Calculated properties

compound, space group, method, bulk modulus B [GPa]
PbK2GeBr6, "R3, rhombohedral", DFT (PBEsol), 22